First-principles data

wolframite InTaO4 (P2/c), neutral Cu interstitial, 24-atom cell; r2SCAN+D3(BJ); theoretical width of the largest electronic gap close to E_F 2.334 eV; theoretical energy gap between occupied and unoccupied states 0.000 eV